Relaxed structures from a DFT study of an adatom of Zr on free-standing monolayer 2H-MoSe2

They can include metastable forms and reference structures, such as a clean host or a free molecule. Learned potentials proposed many of the starting structures, and made any amorphous part.

A slab (Mo36Se72Zr, charge +2, net moment 2 μB), relaxed in r2SCAN+rVV10:
109
Lattice="19.822 0 0 -9.911 17.1663 0 0 0 19" pbc="T T F"
Se 3.308 1.909 7.006
Se 6.607 1.912 6.98
Se 9.912 1.911 6.966
Se 13.218 1.912 6.98
Se 16.517 1.91 7.006
Se -1.657 4.758 6.997
Se 1.658 4.758 6.996
Se 4.96 4.764 6.98
Se 8.261 4.768 6.964
Se 11.562 4.769 6.964
Se 14.863 4.765 6.98
Se -3.307 7.626 6.969
Se 0 7.617 6.975
Se 3.307 7.625 6.969
Se 6.611 7.626 6.966
Se 9.911 7.627 6.965
Se 13.211 7.627 6.966
Se -4.961 10.49 6.969
Se -1.654 10.489 6.964
Se 1.655 10.489 6.964
Se 4.961 10.489 6.969
Se 8.264 10.488 6.98
Se 11.557 10.489 6.98
Se 9.911 13.346 7.006
Se -6.619 13.352 6.996
Se -3.314 13.357 6.975
Se 0 13.354 6.964
Se 3.315 13.358 6.975
Se 6.619 13.351 6.995
Se -8.263 16.215 7.05
Se -4.961 16.222 6.995
Se -1.653 16.217 6.968
Se 1.655 16.217 6.969
Se 4.963 16.223 6.997
Se 0.001 1.903 7.051
Se 8.264 16.215 7.05
Mo 6.618 0.005 8.64
Mo 9.912 0.004 8.626
Mo 13.207 0.005 8.64
Mo 8.265 2.865 8.629
Mo 11.56 2.866 8.629
Mo 0 5.717 8.648
Mo 3.313 5.727 8.641
Mo 6.615 5.723 8.629
Mo 9.912 5.721 8.624
Mo 13.208 5.723 8.629
Mo 16.509 5.728 8.64
Mo -1.654 8.582 8.626
Mo 1.654 8.581 8.626
Mo 4.959 8.58 8.626
Mo 8.261 8.575 8.629
Mo 11.56 8.576 8.629
Mo 14.863 8.581 8.626
Mo -3.306 11.443 8.626
Mo 0 11.444 8.62
Mo 3.306 11.443 8.626
Mo 6.607 11.433 8.64
Mo 13.215 11.433 8.64
Mo -4.96 14.308 8.647
Mo -1.652 14.308 8.626
Mo 1.652 14.308 8.626
Mo 4.961 14.308 8.648
Mo 0.001 0 8.713
Mo 3.327 0.02 8.682
Mo 16.497 0.021 8.681
Mo 1.681 2.87 8.682
Mo 4.967 2.866 8.655
Mo 14.858 2.867 8.655
Mo 18.142 2.87 8.683
Mo 9.911 11.431 8.655
Mo 8.266 14.275 8.681
Mo 11.557 14.275 8.681
Se 3.341 1.927 10.337
Se 6.632 1.912 10.3
Se 9.912 1.909 10.287
Se 13.192 1.913 10.3
Se 16.484 1.927 10.337
Se 0.001 1.978 10.336
Se -1.67 4.806 10.313
Se 1.67 4.805 10.313
Se 4.973 4.785 10.3
Se 8.266 4.771 10.287
Se 11.557 4.772 10.287
Se 14.85 4.786 10.3
Se -3.308 7.642 10.29
Se 0 7.64 10.29
Se 3.308 7.641 10.289
Se 6.609 7.627 10.287
Se 9.911 7.621 10.287
Se 13.212 7.628 10.287
Se -4.948 10.481 10.289
Se -1.649 10.492 10.281
Se 1.65 10.492 10.281
Se 4.948 10.48 10.289
Se 8.252 10.466 10.3
Se 11.569 10.467 10.3
Se -6.584 13.318 10.312
Se -3.295 13.347 10.289
Se 0 13.349 10.281
Se 3.295 13.347 10.289
Se 6.585 13.317 10.313
Se 9.912 13.31 10.336
Se -8.198 16.176 10.334
Se -4.914 16.209 10.313
Se -1.639 16.21 10.289
Se 1.641 16.21 10.289
Se 4.917 16.21 10.312
Se 8.198 16.177 10.334
Zr -0.001 -0.001 12.037

A slab (Mo36Se72Zr, net moment 4 μB), relaxed in r2SCAN+rVV10:
109
Lattice="19.822 0 0 -9.911 17.1663 0 0 0 19" pbc="T T F"
Se 3.313 1.905 6.988
Se 6.609 1.906 6.979
Se 9.917 1.905 6.974
Se 13.228 1.906 6.992
Se 16.53 1.901 7.021
Se -1.652 4.753 7.005
Se 1.652 4.767 6.983
Se 4.959 4.765 6.97
Se 8.265 4.765 6.965
Se 11.57 4.763 6.974
Se 14.873 4.757 6.991
Se -3.304 7.627 6.978
Se -0.004 7.624 6.977
Se 3.302 7.631 6.963
Se 6.61 7.627 6.961
Se 9.916 7.625 6.966
Se 13.219 7.624 6.974
Se -4.958 10.493 6.978
Se -1.657 10.492 6.974
Se 1.648 10.493 6.968
Se 4.953 10.491 6.963
Se 8.263 10.488 6.97
Se 11.564 10.489 6.98
Se 9.916 13.343 6.99
Se -6.622 13.362 7
Se -3.317 13.359 6.986
Se -0.004 13.354 6.974
Se 3.306 13.358 6.977
Se 6.608 13.352 6.984
Se -4.972 16.219 7
Se -1.656 16.213 6.978
Se 1.654 16.214 6.979
Se 4.968 16.219 7.006
Se 0.005 1.893 7.057
Se -8.301 16.235 7.077
Se 8.273 16.216 7.057
Mo 6.612 0.001 8.641
Mo 9.91 -0.001 8.633
Mo 4.965 2.868 8.641
Mo 8.266 2.862 8.629
Mo 11.564 2.86 8.636
Mo -3.307 5.73 8.646
Mo 0.002 5.727 8.648
Mo 3.312 5.732 8.627
Mo 6.614 5.723 8.621
Mo 9.914 5.719 8.625
Mo 13.215 5.721 8.636
Mo -4.956 8.584 8.633
Mo -1.652 8.586 8.633
Mo 1.652 8.586 8.625
Mo 4.956 8.582 8.618
Mo 8.261 8.576 8.621
Mo 11.564 8.576 8.629
Mo -3.306 11.445 8.636
Mo -0.002 11.445 8.629
Mo 3.301 11.442 8.625
Mo 6.602 11.431 8.627
Mo 9.908 11.431 8.642
Mo 13.216 11.439 8.641
Mo -1.654 14.306 8.636
Mo 1.649 14.304 8.633
Mo 4.952 14.301 8.649
Mo 3.295 17.165 8.647
Mo 3.321 0.038 8.67
Mo 16.505 0.005 8.692
Mo 19.779 0.024 8.745
Mo 1.698 2.876 8.651
Mo 14.869 2.86 8.662
Mo 18.159 2.868 8.692
Mo -4.962 14.308 8.656
Mo 8.269 14.259 8.653
Mo 11.54 14.269 8.671
Se 3.335 1.934 10.331
Se 6.621 1.915 10.293
Se 9.911 1.908 10.29
Se 13.203 1.907 10.305
Se -1.66 4.807 10.317
Se 1.673 4.8 10.3
Se 4.968 4.783 10.287
Se 8.263 4.771 10.282
Se 11.559 4.77 10.289
Se 14.86 4.779 10.305
Se -3.305 7.642 10.295
Se 0.004 7.642 10.292
Se 3.309 7.638 10.281
Se 6.608 7.628 10.276
Se 9.909 7.624 10.282
Se 13.213 7.629 10.29
Se -4.953 10.486 10.294
Se -1.65 10.493 10.29
Se 1.651 10.49 10.283
Se 4.95 10.481 10.281
Se 8.251 10.471 10.287
Se 11.563 10.474 10.293
Se -6.601 13.33 10.313
Se -3.301 13.349 10.298
Se -0.002 13.348 10.29
Se 3.294 13.341 10.293
Se 6.59 13.315 10.3
Se 9.903 13.31 10.331
Se -4.935 16.217 10.312
Se -1.647 16.212 10.294
Se 1.64 16.207 10.296
Se 4.919 16.2 10.317
Se 16.504 1.915 10.35
Se 0.027 2.037 10.411
Se 8.158 16.124 10.412
Se -8.219 16.189 10.38
Zr 19.737 0.048 12.039

A slab (Mo36Se72Zr), relaxed in r2SCAN+rVV10:
109
Lattice="19.822 0 0 -9.911 17.1663 0 0 0 19" pbc="T T F"
Se 3.296 1.898 7.226
Se 6.604 1.899 7.181
Se 9.914 1.899 7.181
Se 13.223 1.898 7.225
Se 1.641 4.765 7.226
Se 4.95 4.765 7.175
Se 8.259 4.764 7.161
Se 11.568 4.765 7.174
Se 14.878 4.766 7.225
Se -3.296 7.61 7.209
Se -0.007 7.61 7.209
Se 3.295 7.63 7.181
Se 6.604 7.631 7.161
Se 9.914 7.631 7.161
Se 13.223 7.63 7.181
Se -4.953 10.492 7.19
Se -1.652 10.484 7.196
Se 1.65 10.491 7.19
Se 4.951 10.497 7.181
Se 8.259 10.496 7.175
Se 11.568 10.497 7.181
Se -6.62 13.367 7.21
Se -3.309 13.355 7.196
Se 0.006 13.354 7.196
Se 3.316 13.367 7.21
Se 6.604 13.362 7.227
Se 9.914 13.363 7.227
Se -4.975 16.215 7.21
Se -1.652 16.209 7.19
Se 1.672 16.215 7.209
Se -0.004 1.904 7.345
Se 16.523 1.904 7.346
Se -1.651 4.696 7.31
Se -8.32 16.248 7.31
Se 5.018 16.248 7.31
Se 8.26 16.218 7.346
Mo 4.973 2.868 8.849
Mo 8.259 2.861 8.827
Mo 11.546 2.868 8.848
Mo 3.319 5.733 8.849
Mo 6.611 5.724 8.82
Mo 9.908 5.724 8.819
Mo 13.2 5.733 8.848
Mo -4.954 8.586 8.849
Mo 1.65 8.585 8.85
Mo 4.956 8.583 8.827
Mo 8.259 8.579 8.82
Mo 11.562 8.583 8.827
Mo -6.604 11.444 8.85
Mo -3.303 11.444 8.849
Mo 0 11.444 8.849
Mo 3.301 11.444 8.85
Mo 6.606 11.425 8.849
Mo 9.913 11.425 8.849
Mo -1.652 14.305 8.849
Mo -3.302 17.163 8.85
Mo -0.002 17.163 8.85
Mo 3.324 0.005 8.899
Mo 13.195 0.005 8.899
Mo 1.711 2.894 8.915
Mo 14.807 2.895 8.914
Mo 0.015 5.736 8.899
Mo 16.504 5.736 8.899
Mo -1.652 8.583 8.863
Mo 8.259 14.237 8.916
Mo -4.955 14.305 8.864
Mo 1.652 14.305 8.864
Mo 4.951 14.285 8.899
Mo 11.568 14.285 8.899
Mo 16.575 0.032 9.003
Mo 19.767 0.032 9.003
Mo 18.171 2.796 9.003
Se 3.383 1.916 10.546
Se 6.627 1.912 10.497
Se 9.891 1.912 10.497
Se 13.135 1.916 10.546
Se 1.7 4.832 10.546
Se 4.982 4.783 10.496
Se 8.259 4.773 10.477
Se 11.537 4.783 10.496
Se 14.819 4.832 10.546
Se 3.318 7.644 10.498
Se 6.612 7.627 10.477
Se 9.907 7.626 10.477
Se 13.2 7.644 10.497
Se -3.309 7.657 10.532
Se 0.006 7.657 10.532
Se -4.954 10.491 10.507
Se -1.652 10.497 10.51
Se 1.651 10.491 10.507
Se 4.95 10.47 10.498
Se 8.259 10.46 10.497
Se 11.569 10.47 10.497
Se -6.585 13.332 10.532
Se -3.297 13.348 10.51
Se -0.006 13.348 10.51
Se 3.282 13.332 10.532
Se 6.576 13.278 10.546
Se 9.943 13.278 10.547
Se -4.928 16.203 10.532
Se -1.651 16.211 10.507
Se 1.625 16.203 10.532
Se -1.652 4.798 10.564
Se -8.233 16.197 10.564
Se 4.93 16.197 10.564
Se 0.233 2.041 10.78
Se 16.285 2.042 10.779
Se 8.259 15.943 10.781
Zr 18.17 0.953 11.839

A slab (Mo36Se72Zr, net moment 2 μB), relaxed in r2SCAN+rVV10:
109
Lattice="19.822 0 0 -9.911 17.1663 0 0 0 19" pbc="T T F"
Se 3.303 1.895 6.994
Se 6.602 1.907 6.97
Se 9.906 1.909 6.957
Se 13.207 1.911 6.967
Se 16.498 1.92 6.978
Se 1.65 4.744 6.987
Se -1.656 4.769 6.972
Se 4.953 4.76 6.972
Se 8.255 4.77 6.958
Se 11.558 4.773 6.955
Se 14.861 4.776 6.966
Se -3.301 7.632 6.959
Se 0.004 7.618 6.97
Se 3.306 7.624 6.963
Se 6.608 7.631 6.96
Se 9.909 7.634 6.957
Se 13.212 7.635 6.956
Se -4.949 10.491 6.958
Se -1.645 10.488 6.959
Se 1.659 10.488 6.96
Se 4.963 10.494 6.963
Se 8.266 10.499 6.971
Se 11.562 10.497 6.969
Se -6.603 13.35 6.986
Se -3.3 13.351 6.965
Se 0.007 13.35 6.959
Se 3.318 13.357 6.97
Se 6.629 13.369 6.987
Se 9.922 13.36 6.993
Se -8.235 16.201 7.013
Se -4.951 16.212 6.986
Se -1.648 16.21 6.959
Se 1.653 16.213 6.96
Se 4.955 16.22 6.973
Se -0.021 1.865 7.068
Se 8.288 16.256 7.069
Mo 6.626 -0.002 8.627
Mo 9.911 0 8.615
Mo 4.96 2.859 8.639
Mo 8.259 2.865 8.618
Mo 11.552 2.867 8.615
Mo 14.846 2.875 8.631
Mo -3.306 5.736 8.625
Mo -0.004 5.716 8.638
Mo 3.308 5.724 8.628
Mo 6.609 5.725 8.619
Mo 9.908 5.725 8.613
Mo 13.205 5.731 8.615
Mo -4.954 8.586 8.614
Mo -1.649 8.584 8.618
Mo 1.656 8.583 8.62
Mo 4.959 8.583 8.618
Mo 8.259 8.583 8.619
Mo 11.562 8.584 8.617
Mo -6.595 11.43 8.626
Mo -3.295 11.441 8.618
Mo 0.007 11.442 8.616
Mo 3.308 11.443 8.62
Mo 6.609 11.443 8.628
Mo 9.917 11.443 8.638
Mo -4.939 14.298 8.638
Mo -1.643 14.303 8.618
Mo 1.654 14.306 8.619
Mo 4.961 14.314 8.638
Mo 3.293 17.164 8.625
Mo 16.449 0.052 8.657
Mo 1.682 2.854 8.662
Mo 18.091 2.899 8.656
Mo -8.243 14.286 8.664
Mo 8.283 14.286 8.661
Mo -9.804 17.109 8.73
Mo -6.581 17.163 8.666
Se 3.332 1.911 10.325
Se 6.623 1.909 10.284
Se 9.908 1.909 10.273
Se 13.189 1.915 10.28
Se 16.464 1.941 10.324
Se -0.027 1.977 10.32
Se -1.672 4.807 10.306
Se 1.663 4.785 10.296
Se 4.965 4.777 10.285
Se 8.262 4.772 10.274
Se 11.556 4.774 10.271
Se 14.849 4.79 10.279
Se -3.306 7.641 10.277
Se 0.003 7.636 10.279
Se 3.308 7.635 10.279
Se 6.609 7.63 10.276
Se 9.911 7.628 10.273
Se 13.213 7.633 10.272
Se -4.942 10.482 10.278
Se -1.643 10.49 10.274
Se 1.656 10.49 10.276
Se 4.955 10.487 10.279
Se 8.258 10.481 10.284
Se 11.571 10.478 10.283
Se -6.571 13.314 10.298
Se -3.283 13.341 10.283
Se 0.007 13.347 10.275
Se 3.301 13.349 10.28
Se 6.602 13.337 10.295
Se 9.923 13.327 10.324
Se -4.903 16.202 10.3
Se -1.635 16.208 10.279
Se 1.642 16.211 10.278
Se 4.915 16.213 10.307
Se 8.191 16.204 10.322
Se -8.122 16.135 10.432
Zr 19.803 0.021 12.045

A slab (Mo36Se72Zr, charge +1, net moment 3 μB), relaxed in r2SCAN+rVV10:
109
Lattice="19.822 0 0 -9.911 17.1663 0 0 0 19" pbc="T T F"
Se 9.911 1.909 6.94
Se 8.259 4.768 6.939
Se 11.562 4.768 6.938
Se -3.304 7.627 6.942
Se 3.306 7.626 6.944
Se 6.609 7.628 6.94
Se 9.911 7.628 6.938
Se 13.213 7.628 6.939
Se -4.957 10.49 6.942
Se -1.652 10.489 6.941
Se 1.655 10.489 6.941
Se 4.96 10.492 6.944
Se -3.311 13.356 6.949
Se 0.001 13.353 6.941
Se -1.653 16.215 6.943
Se 1.656 16.215 6.943
Se -0.002 1.881 7.035
Se 3.302 1.906 6.975
Se 6.604 1.91 6.952
Se 13.217 1.91 6.951
Se 16.514 1.908 6.972
Se -1.654 4.756 6.968
Se 1.653 4.754 6.97
Se 4.957 4.764 6.952
Se 14.865 4.765 6.95
Se 0.001 7.618 6.95
Se 8.264 10.491 6.952
Se 11.56 10.49 6.95
Se 9.91 13.348 6.973
Se -6.618 13.355 6.967
Se 3.315 13.357 6.951
Se 6.622 13.359 6.971
Se -8.281 16.223 7.034
Se -4.965 16.22 6.969
Se 4.969 16.22 6.97
Se 8.287 16.228 7.039
Mo 6.617 0.004 8.611
Mo 9.912 0.002 8.599
Mo 13.208 0.004 8.611
Mo 16.502 0.026 8.648
Mo 4.962 2.864 8.622
Mo 8.263 2.864 8.601
Mo 11.558 2.865 8.6
Mo 14.857 2.867 8.621
Mo 18.133 2.865 8.645
Mo 0 5.719 8.622
Mo 3.312 5.727 8.612
Mo 6.612 5.723 8.601
Mo 9.911 5.722 8.596
Mo 13.21 5.723 8.6
Mo 16.511 5.728 8.609
Mo -1.653 8.582 8.601
Mo 1.654 8.582 8.601
Mo 4.959 8.582 8.599
Mo 8.261 8.577 8.601
Mo 11.562 8.578 8.6
Mo 14.865 8.581 8.598
Mo -3.304 11.442 8.6
Mo 0.001 11.444 8.597
Mo 3.306 11.443 8.602
Mo 6.608 11.436 8.612
Mo 9.913 11.433 8.622
Mo 13.217 11.433 8.609
Mo -4.957 14.305 8.621
Mo -1.651 14.306 8.601
Mo 1.653 14.306 8.601
Mo 4.959 14.307 8.623
Mo 11.55 14.271 8.645
Mo 0.004 0 8.73
Mo 3.323 0.023 8.651
Mo 1.681 2.865 8.652
Mo 8.273 14.279 8.65
Se 3.335 1.924 10.313
Se 6.626 1.912 10.269
Se 9.911 1.909 10.258
Se 13.196 1.913 10.268
Se 16.482 1.927 10.311
Se -0.002 1.994 10.327
Se -1.67 4.799 10.281
Se 1.668 4.801 10.284
Se 4.97 4.781 10.269
Se 8.264 4.771 10.258
Se 11.558 4.771 10.257
Se 14.852 4.783 10.268
Se -3.308 7.638 10.261
Se 0 7.639 10.264
Se 3.309 7.639 10.262
Se 6.61 7.628 10.259
Se 9.912 7.623 10.258
Se 13.213 7.628 10.257
Se -4.948 10.481 10.261
Se -1.649 10.491 10.256
Se 1.651 10.491 10.257
Se 4.951 10.483 10.262
Se 8.256 10.471 10.268
Se 11.57 10.471 10.268
Se -6.588 13.319 10.281
Se -3.294 13.345 10.264
Se 0.001 13.349 10.257
Se 3.296 13.346 10.265
Se 6.59 13.323 10.284
Se 9.912 13.311 10.311
Se -8.183 16.167 10.321
Se -4.918 16.21 10.283
Se -1.64 16.211 10.261
Se 1.644 16.212 10.261
Se 4.923 16.212 10.283
Se 8.178 16.166 10.367
Zr 0.052 0.019 12.062

A slab (Mo36Se72Zr, charge +1, net moment 1 μB), relaxed in r2SCAN+rVV10:
109
Lattice="19.822 0 0 -9.911 17.1663 0 0 0 19" pbc="T T F"
Se 3.295 1.906 7.043
Se 6.597 1.908 7.019
Se 9.912 1.907 7.003
Se 13.226 1.909 7.02
Se 16.528 1.906 7.046
Se -1.657 4.775 7.028
Se 1.657 4.775 7.027
Se 4.954 4.76 7.012
Se 8.258 4.761 6.999
Se 11.565 4.761 7
Se 14.869 4.76 7.014
Se -3.305 7.632 6.998
Se 0 7.63 7.004
Se 3.305 7.632 6.997
Se 6.607 7.621 6.995
Se 9.911 7.619 6.993
Se 13.216 7.621 6.996
Se -4.957 10.49 6.997
Se -1.654 10.496 6.996
Se 1.653 10.496 6.995
Se 4.957 10.489 6.996
Se 8.258 10.478 7.003
Se 11.564 10.478 7.004
Se -6.613 13.345 7.014
Se 6.613 13.345 7.013
Se 9.911 13.323 7.017
Se -3.316 13.362 7.01
Se 0 13.36 6.999
Se 3.315 13.361 7.009
Se -4.977 16.223 7.032
Se -1.658 16.218 7.007
Se 1.658 16.219 7.007
Se 4.977 16.224 7.033
Se 0 1.95 7.055
Se -8.298 16.211 7.103
Se 8.295 16.21 7.102
Mo 3.314 0.017 8.717
Mo 6.609 0.001 8.676
Mo 9.911 0.002 8.663
Mo 13.213 0.001 8.677
Mo 16.508 0.015 8.719
Mo -0.004 0.11 8.738
Mo -1.665 2.891 8.715
Mo 1.667 2.89 8.713
Mo 4.955 2.867 8.689
Mo 8.261 2.861 8.664
Mo 11.561 2.861 8.665
Mo 14.868 2.866 8.69
Mo -3.314 5.739 8.67
Mo 0 5.737 8.679
Mo 3.315 5.739 8.669
Mo 6.61 5.719 8.659
Mo 9.911 5.716 8.655
Mo 13.212 5.719 8.661
Mo -4.957 8.583 8.655
Mo -1.654 8.59 8.656
Mo 1.654 8.59 8.656
Mo 4.957 8.582 8.653
Mo 8.259 8.569 8.654
Mo 11.563 8.569 8.655
Mo -6.602 11.432 8.665
Mo -3.307 11.444 8.657
Mo 0 11.45 8.653
Mo 3.306 11.444 8.656
Mo 6.603 11.432 8.664
Mo 9.911 11.414 8.673
Mo 8.27 14.225 8.692
Mo 11.551 14.225 8.693
Mo -4.967 14.306 8.68
Mo -1.653 14.309 8.661
Mo 1.652 14.309 8.661
Mo 4.966 14.305 8.68
Se 6.621 1.911 10.332
Se 9.911 1.907 10.322
Se 13.201 1.911 10.333
Se -1.672 4.827 10.343
Se 1.673 4.826 10.342
Se 4.967 4.786 10.331
Se 8.263 4.769 10.317
Se 11.558 4.769 10.318
Se 14.856 4.786 10.332
Se -3.309 7.65 10.32
Se 3.309 7.649 10.318
Se 6.607 7.626 10.313
Se 9.911 7.619 10.312
Se 13.214 7.626 10.314
Se 0 7.654 10.321
Se -4.95 10.482 10.318
Se -1.651 10.498 10.312
Se 1.651 10.497 10.312
Se 4.95 10.481 10.316
Se 8.251 10.459 10.32
Se 11.571 10.46 10.32
Se -6.591 13.313 10.345
Se -3.299 13.347 10.32
Se 3.299 13.347 10.32
Se 6.59 13.312 10.344
Se 0 13.352 10.315
Se -4.93 16.208 10.347
Se -1.644 16.21 10.324
Se 1.644 16.21 10.324
Se 4.929 16.207 10.347
Se 3.321 1.925 10.367
Se 16.502 1.925 10.368
Se 0.002 2.074 10.423
Se 9.91 13.283 10.357
Se -8.225 16.158 10.365
Se 8.215 16.151 10.377
Zr -0.006 0.059 12.007

A slab (Mo36Se72Zr, charge +2, net moment 2 μB), relaxed in HSE06:
109
Lattice="19.6876 0 0 -9.8438 17.05 0 0 0 19" pbc="T T F"
Se 3.284 1.895 7.004
Se 6.561 1.898 6.98
Se 9.844 1.897 6.966
Se 13.127 1.898 6.98
Se 16.403 1.895 7.005
Se -1.646 4.725 6.996
Se 1.646 4.725 6.995
Se 4.925 4.731 6.98
Se 8.204 4.736 6.965
Se 11.483 4.736 6.965
Se 14.762 4.731 6.98
Se -3.284 7.573 6.969
Se 0 7.566 6.975
Se 3.284 7.573 6.969
Se 6.566 7.575 6.966
Se 9.844 7.576 6.965
Se 13.122 7.575 6.966
Se -4.927 10.418 6.969
Se -1.643 10.417 6.965
Se 1.643 10.417 6.965
Se 4.926 10.418 6.969
Se 8.208 10.418 6.98
Se 11.479 10.418 6.98
Se -6.574 13.261 6.995
Se -3.291 13.266 6.975
Se 0 13.263 6.965
Se 3.291 13.266 6.975
Se 6.574 13.261 6.996
Se 9.844 13.257 7.005
Se -4.928 16.111 6.995
Se -1.642 16.106 6.969
Se 1.642 16.106 6.969
Se 4.928 16.112 6.996
Se 0 1.887 7.051
Se -8.209 16.105 7.05
Se 8.209 16.105 7.051
Mo 6.572 0.004 8.632
Mo 9.844 0.003 8.619
Mo 13.116 0.004 8.633
Mo 4.931 2.846 8.647
Mo 8.207 2.845 8.622
Mo 11.48 2.845 8.622
Mo 14.757 2.846 8.647
Mo 0 5.678 8.641
Mo 3.29 5.688 8.633
Mo 6.568 5.684 8.622
Mo 9.844 5.682 8.617
Mo 13.119 5.684 8.622
Mo 16.398 5.688 8.633
Mo -1.643 8.523 8.62
Mo 1.643 8.523 8.62
Mo 4.925 8.522 8.619
Mo 8.205 8.518 8.622
Mo 11.482 8.518 8.622
Mo 14.762 8.522 8.619
Mo -3.284 11.364 8.619
Mo 0 11.366 8.614
Mo 3.283 11.365 8.62
Mo 6.562 11.356 8.633
Mo 9.844 11.356 8.647
Mo 13.126 11.355 8.633
Mo -4.926 14.21 8.64
Mo -1.641 14.21 8.619
Mo 1.64 14.21 8.62
Mo 4.926 14.21 8.641
Mo 0 -0.001 8.709
Mo 3.303 0.019 8.673
Mo 16.385 0.019 8.674
Mo 1.669 2.85 8.673
Mo 18.018 2.85 8.674
Mo 8.21 14.178 8.673
Mo 11.478 14.178 8.673
Se 3.316 1.914 10.321
Se 6.585 1.899 10.285
Se 9.844 1.896 10.273
Se 13.102 1.899 10.285
Se 16.371 1.914 10.322
Se 0 1.966 10.318
Se 8.209 4.739 10.273
Se 11.478 4.739 10.273
Se -1.659 4.773 10.298
Se 1.659 4.772 10.298
Se 4.938 4.752 10.285
Se 14.749 4.753 10.285
Se -3.286 7.589 10.276
Se 0 7.588 10.276
Se 3.286 7.589 10.275
Se 6.564 7.576 10.273
Se 9.844 7.57 10.273
Se 13.123 7.576 10.273
Se -4.914 10.409 10.275
Se -1.639 10.42 10.268
Se 1.638 10.42 10.268
Se 4.914 10.408 10.276
Se 8.196 10.396 10.285
Se 11.491 10.396 10.285
Se -6.539 13.226 10.298
Se 6.539 13.226 10.298
Se 9.844 13.22 10.321
Se -3.272 13.255 10.276
Se 0 13.258 10.268
Se 3.271 13.255 10.276
Se -8.14 16.066 10.317
Se -4.881 16.099 10.298
Se -1.628 16.1 10.275
Se 1.628 16.1 10.276
Se 4.881 16.099 10.298
Se 8.141 16.066 10.318
Zr 0.001 0 12.035

A slab (Mo36Se72Zr, charge +1, net moment 3 μB), relaxed in HSE06:
109
Lattice="19.6876 0 0 -9.8438 17.05 0 0 0 19" pbc="T T F"
Se 3.278 1.893 6.995
Se 6.559 1.897 6.973
Se 9.844 1.896 6.961
Se 13.128 1.897 6.975
Se 16.403 1.897 6.999
Se -1.645 4.727 6.99
Se 1.642 4.725 6.991
Se 4.922 4.732 6.973
Se 8.204 4.737 6.96
Se 11.484 4.736 6.961
Se 14.764 4.734 6.974
Se -3.282 7.577 6.964
Se 0 7.568 6.972
Se 3.283 7.576 6.965
Se 6.564 7.577 6.962
Se 9.844 7.578 6.961
Se 13.123 7.577 6.963
Se -4.923 10.419 6.964
Se -1.641 10.419 6.962
Se 1.643 10.419 6.963
Se 4.927 10.422 6.966
Se 8.207 10.421 6.976
Se 11.481 10.42 6.975
Se -6.572 13.261 6.99
Se -3.289 13.266 6.972
Se 0.002 13.263 6.962
Se 3.293 13.267 6.973
Se 6.578 13.27 6.994
Se 9.844 13.258 7
Se -4.93 16.109 6.99
Se -1.641 16.105 6.964
Se 1.645 16.105 6.965
Se 4.936 16.111 6.993
Se -0.006 1.872 7.061
Se -8.224 16.108 7.06
Se 8.231 16.119 7.066
Mo 6.572 0.003 8.625
Mo 9.845 0.002 8.613
Mo 13.118 0.003 8.627
Mo 4.926 2.844 8.636
Mo 8.206 2.845 8.615
Mo 11.48 2.845 8.616
Mo 14.756 2.849 8.639
Mo -3.289 5.693 8.626
Mo -0.001 5.682 8.636
Mo 3.288 5.69 8.625
Mo 6.567 5.684 8.615
Mo 9.844 5.683 8.611
Mo 13.12 5.685 8.616
Mo -4.923 8.524 8.614
Mo -1.642 8.525 8.616
Mo 1.642 8.525 8.615
Mo 4.924 8.525 8.614
Mo 8.204 8.52 8.617
Mo 11.484 8.52 8.617
Mo -6.558 11.356 8.626
Mo -3.281 11.365 8.615
Mo 0.001 11.367 8.611
Mo 3.283 11.366 8.616
Mo 6.562 11.36 8.628
Mo 9.846 11.355 8.64
Mo -4.923 14.208 8.635
Mo -1.639 14.21 8.615
Mo 1.641 14.21 8.616
Mo 4.924 14.21 8.64
Mo 0.006 0.001 8.743
Mo 3.305 0.02 8.666
Mo 16.386 0.023 8.667
Mo 1.67 2.85 8.667
Mo 18.007 2.853 8.663
Mo 8.213 14.181 8.67
Mo 11.475 14.168 8.664
Se 3.311 1.911 10.317
Se 6.58 1.899 10.275
Se 9.843 1.896 10.265
Se 13.105 1.9 10.277
Se 16.369 1.915 10.318
Se 0.001 1.982 10.319
Se 4.935 4.749 10.275
Se 8.208 4.739 10.265
Se 11.479 4.739 10.266
Se -1.66 4.772 10.291
Se 1.658 4.772 10.291
Se 14.752 4.753 10.277
Se -3.285 7.59 10.27
Se 0 7.589 10.271
Se 3.286 7.589 10.269
Se 6.563 7.576 10.266
Se 9.843 7.571 10.266
Se 13.124 7.577 10.266
Se -4.913 10.41 10.27
Se -1.638 10.421 10.264
Se 1.639 10.421 10.264
Se 4.916 10.412 10.27
Se 8.198 10.4 10.278
Se 11.492 10.399 10.278
Se -6.54 13.226 10.291
Se 6.542 13.233 10.295
Se 9.844 13.219 10.32
Se -3.271 13.255 10.271
Se 0.001 13.259 10.264
Se 3.272 13.256 10.273
Se -8.125 16.059 10.318
Se -4.881 16.1 10.291
Se -1.628 16.101 10.268
Se 1.632 16.102 10.269
Se 4.887 16.1 10.294
Se 8.103 16.046 10.408
Zr 0.063 0.03 12.04
